According to MACE-MPA-0 (machine-learned potential), CoNi (Imma) has an E_form of 0.01 eV atom⁻¹.

According to LAK, orthorhombic ordered Mg₀.₄Hg₀.₆Se (Imm2, No. 44) (remark: doubtful: it includes the strain energy of another functional's geometry) has an E_form of -0.58 eV atom⁻¹.